{"compound": "ordered Sn₀.₁₂₅Ge₀.₁₂₅Si₀.₇₅", "space_group": "P3m1", "system": "neutral vacant germanium site, calculated in a cell of 32 atoms", "method": "GFN1-xTB (tight binding)", "computed ε(lowest unoccupied) − ε(highest occupied) [eV]": 0.000}
{"compound": "strontium zinc bismuth fluoride (SrZnBiF)", "space_group": "P4/nmm", "system": "sulfur replacing bismuth, 1 of 8 replaced", "method": "r2SCAN", "computed ε(lowest unoccupied) − ε(highest occupied) [eV]": 0.000}
{"compound": "pilsenite (Bi4Te3)", "space_group": "R-3m", "method": "HSE06", "computed ε(lowest unoccupied) − ε(highest occupied) [eV]": 0.000}
{"compound": "SnPbSSe", "space_group": "R3m", "method": "HSE06", "computed ε(lowest unoccupied) − ε(highest occupied) [eV]": 0.095}
{"compound": "4H-germanium", "system": "substitutional sulfur impurity (site 1 of 2), 1 of 32 replaced", "method": "r2SCAN", "computed ε(lowest unoccupied) − ε(highest occupied) [eV]": 0.000}
{"compound": "calcium copper tungsten oxide (CaCuW₂O₈)", "space_group": "P-1", "system": "fluorine replacing oxygen (site 4 of 4), 1 of 32 replaced", "method": "HSE06", "computed ε(lowest unoccupied) − ε(highest occupied) [eV]": 0.000, "total spin magnetic moment of the cell [μ_B]": 3, "maximum atom-resolved spin moment [μ_B]": 0.638}
{"compound": "TiMnCoSn intermetallic", "space_group": "F-43m", "method": "optB88-vdW", "computed ε(lowest unoccupied) − ε(highest occupied) [eV]": 0.054}
{"compound": "H₄FeO₂Br₂", "space_group": "C2/m", "method": "HISS", "computed ε(lowest unoccupied) − ε(highest occupied) [eV]": 4.828, "maximum atom-resolved spin moment [μ_B]": 3.578}